With DD-PBE0 on HSE06 geometries, we obtain for an interstitial Ta atom (Ta_i) in diamond cubic Si (space group #227) (charge +1, spin 1, about C3v symmetry, nucleus: Si with 4 Si at 2.35 to 2.44 Å and 1 Ta at 2.75 Å, 2.75 Å from the atom with the most spin, mean of 3 alike) (remark: the ground state is unsure; sensitive to the k-mesh; the isotropic part lacks core polarization) an isotropic HFCC of ²⁹Si of -3.05 MHz and a silicon-29 dipolar hyperfine coupling constant (A∥ − A_iso)/2 of -6.89 MHz.